MgCu (R-3m) / DFT-r2SCAN / ħω_p (intraband, unscreened): 7.51 eV / minimum unscreened plasma energy over polarizations: 7.42 eV / lowest-energy plasmon: 11.36 eV / plasmonic quality factor −ε1/ε2 at 633 nm: 1.3 / solar absorptivity of the opaque material: 21 % / VLT (10 nm film): 33 %
HfAg₂Te₃ (C2/m) / r2SCAN+rVV10 / bulk modulus: 42 GPa
BaMnGa3 (Pm-3m) / DFT-r2SCAN / color coordinate L*: 74 / colour parameter a*: -2 / b* coordinate in CIELAB colour space: -5 / chroma in the CIE L*a*b* colour space: 5
ThAsTe (P4/nmm) / r2SCAN+rVV10 / Im ε_inter at ħω = 0.5 eV: 8.9 / Im ε_inter at ħω = 0.75 eV: 2.8 / Im ε_inter at ħω = 1 eV: 2.0 / Im ε_inter at ħω = 1.25 eV: 2.7 / Im ε_inter at ħω = 1.5 eV: 3.8 / Im ε_inter at ħω = 2 eV: 5.7
W₂AgYO₈ (P2/c) / DFT-r2SCAN / electric field gradient (EFG) Vzz at silver nuclei: -3.83 ×10²¹ V/m² / ηQ(Ag): 0.90 / electric field gradient (EFG) Vzz at yttrium nuclei: 7.86 ×10²¹ V/m² / ηQ(Y): 0.66 / electric field gradient (EFG) Vzz at tungsten nuclei: -24.1 ×10²¹ V/m² / ηQ(W): 0.44
RhNb₁₄Ta (Cmmm) / DFT-r2SCAN / DOS at EF with SOC: 1.15 per eV per atom / cohesive energy including spin-orbit coupling: 6.43 eV/atom
Na₄P₂Se₆ (Cmce) / r2SCAN+rVV10 / closest P–Se contact distance: 2.19 Å / closest Na–Se contact distance: 3.01 Å
Y4CSeS2 (P2/m) / DFT-r2SCAN / intensity reflection coefficient at 450 nm: 22 % / intensity reflection coefficient at 550 nm: 23 % / intensity reflection coefficient at 633 nm: 20 % / intensity reflection coefficient at 650 nm: 24 %
PdRbH₂ (Cmcm) / DFT-r2SCAN / volume-specific absorption cross-section σ_abs/V of a small sphere in H₂O (400–700 nm): 17 μm²/μm³ / volume-specific absorption cross-section σ_abs/V of a small sphere in H₂O (700–1350 nm): 14 μm²/μm³
VO₅P (P4/n) / r2SCAN+rVV10 / me* (DOS): 6.5 m₀ / effective density of states in the conduction band at 300 K: 4.1e+20 per cm³ / splitting between the lowest and second-lowest conduction bands: 0.23 eV / mh: 7.8 m₀ / valence-band density-of-states effective mass: 20 m₀ / effective density of states at the valence band edge at 300 K: 2.2e+21 per cm³
Sn₂AlMg₃ (Cmmm) / DFT-r2SCAN / volume-specific absorption cross-section σ_abs/V of a small sphere in H₂O (400–700 nm): 7.0 μm²/μm³ / volume-specific absorption cross-section σ_abs/V of a small sphere in H₂O (700–1350 nm): 3.9 μm²/μm³
GaZn₂Rh₃ (P4/mmm) / DFT-r2SCAN / intensity reflection coefficient at 450 nm: 50 % / intensity reflection coefficient at 550 nm: 50 % / intensity reflection coefficient at 633 nm: 48 % / intensity reflection coefficient at 650 nm: 48 %
PmHBr₂ (R3m) / r2SCAN+rVV10 / electron eff. mass (ab plane): 1.7 m₀ / electron mass parallel to the c-axis: 1.1 m₀
RhNi₃Sc₂ (R-3m) / DFT-r2SCAN / average net Bader charge per Sc atom: 1.53 e / average net Bader charge per Ni atom: -0.60 e / average net Bader charge per Rh atom: -1.25 e
BaCaBi3 (Pnna) / r2SCAN+rVV10 / average net Bader charge per Ba atom: 1.24 e / average net Bader charge per Ca atom: 1.39 e / average net Bader charge per Bi atom: -0.88 e
SrTi₃B₄O₁₂ (C2) / r2SCAN+U / Ti 3d electron count per atom (filled states): 2.0 / normalized first moment of the occupied Ti 3d projected density of states about the VBM: -4.33 eV / B 2p electron count per atom (filled states): 1.0 / normalized first moment of the occupied B 2p projected density of states about the VBM: -7.07 eV / O 2p electron count per atom (filled states): 5.0 / normalized first moment of the occupied O 2p projected density of states about the VBM: -5.41 eV
Ni7B3 (P63mc) / DFT-r2SCAN / electric field gradient (EFG) Vzz at boron nuclei: -0.57 ×10²¹ V/m² / ηQ(B): 0.14 / abs(CQ) for B: 0.560 MHz / position of the highest-frequency peak in the boron NQR spectrum: 0.281 MHz
Ca2Au6GeSi (Pmmn) / DFT-r2SCAN / intraband plasma frequency: 4.22 eV / Fermi velocity vF (rms): 6.91 ×10⁵ m/s / product of resistivity and mean free path: 21.2 ×10⁻¹⁶ Ω m² / minimum plasma energy ħω_p: 3.40 eV / ωp,max: 4.79 eV / ρλ product along the best axis: 18.5 ×10⁻¹⁶ Ω m²
Pt₅Fe (Cmmm) / DFT-r2SCAN / formation energy: -0.22 eV/atom
ordered K₁.₅Li₀.₅SeO₃ (P-3m1) / DFT-r2SCAN / K 3p electron count per atom (filled states): 6.0 / normalized first moment of the occupied K 3p projected density of states about the VBM: -11.57 eV / Se 4p electron count per atom (filled states): 2.2 / normalized first moment of the occupied Se 4p projected density of states about the VBM: -4.55 eV / O 2p electron count per atom (filled states): 5.0 / normalized first moment of the occupied O 2p projected density of states about the VBM: -2.02 eV
NiZnY₂O₆ (R-3) / r2SCAN+U / bulk modulus: 170 GPa
Sr2Mg4Au3Zn (P-4m2) / DFT-r2SCAN / atomic volume: 23.9 Å³/atom
NbTaCoO₆ (P4₂nm) / r2SCAN+U / conduction-band effective mass: 2.30 m₀
Zn₇Nb₆ (R-3m) / DFT-r2SCAN / average Bader volume per Nb atom: 16.8 Å^3 / average Bader volume per Zn atom: 14.2 Å^3